First-principles data

O$_{2}$Tb$_{2}$Te in No. 139 by r2SCAN-L -> total magnetic moment per atom 2.4 μB per atom
MnAu8Cu2, (110) film, about 8 Å thick (on the ordered crystal's own axes) by BEEF-vdW -> total magnetic moment per atom 0.4 μB per atom